Calculated properties

Formula	Case	Theory	net Bader charge of Sr [e]	Hirshfeld atomic spin moment, Sr [Bohr magnetons]	Total magnetic moment [Bohr magnetons]	Nearest-neighbor Sr–O distance [Å]	Nearest-neighbor Sr–Se distance [Å]	Nearest-neighbor Sr–Mo distance [Å]
one Sr atom on free-standing monolayer 1H-MoSe2 with O in place of one Se of the upper face	where it lands from above	r2SCAN+rVV10	1.60	0.00	2	2.20	3.13	3.52